Calculated properties

r2SCAN+rVV10 predicts that a Cl atom (in Cl5W; bonded to W, and to Hf of the surface; one of 2 alike) of reacted WCl6 (split into Cl5W (on Hf and O) and Cl (on Hf)) on clean monoclinic HfO₂(1̄11) surface (adsorbed at an areal density of 0.76/nm²) (remark: other products may be lower) has a d_Cl-W of 2.43 Å, a chlorine–hafnium bond distance to the surface of 2.90 Å and a vertical offset Δz from the highest non-H atom of the pre-adsorption surface of 1.7 Å.